DFT results

When an In atom (bonded to 5 O; 3.87 Å from the defect) at interstitial H (charge +1; as a hydroxyl; nearest metals Zn at 2.3 Å, In at 2.7 Å, In at 2.7 Å, In at 2.8 Å and Zn at 3.0 Å) in amorphous InGaZnO4 (cooled at 3 K/ps) is calculated with LAK on r²SCAN geometries (remark: such values missed their lab check, which had only other elements; a learned potential made the glass), the ¹¹⁵In quadrupolar coupling constant C_Q is -319 MHz.

When an In atom (bonded to 5 O and 1 H; to 5 O without the defect; 1.90 Å from the defect) at interstitial H (charge -1; as H on metal; nearest metals In at 1.8 Å, In at 1.9 Å, Ga at 3.1 Å, Ga at 3.3 Å and In at 3.3 Å) in amorphous multicomponent oxide with In, Ga and Zn cations in a mole ratio of 10:1:1 is calculated with LAK on r²SCAN geometries (remark: such values missed their lab check, which had only other elements; a learned potential made the glass; usually not the lowest form at this charge; includes a lasting rearrangement of the glass), the ¹¹⁵In quadrupolar coupling constant C_Q is 140 MHz.

When an In atom (bonded to 5 O at 2.08 to 2.24 Å) in amorphous indium gallium oxide with an atomic In:Ga ratio of 3:1 (melt-quench model no. 3, without defects) is calculated with DFT-r2SCAN (remark: such values missed their lab check, which had only other elements; a learned potential made the glass), the ¹¹⁵In quadrupolar coupling constant C_Q is -195 MHz and the asymmetry parameter η of the electric field gradient tensor is 0.57.

When an In atom (bonded to 6 O at 2.13 to 2.56 Å) in amorphous multicomponent oxide with In, Ga and Zn cations in a mole ratio of 3:1:2 (melt-quench model no. 3, without defects) is calculated with LAK on r²SCAN geometries (remark: such values missed their lab check, which had only other elements; a learned potential made the glass), the ¹¹⁵In quadrupolar coupling constant C_Q is 182 MHz.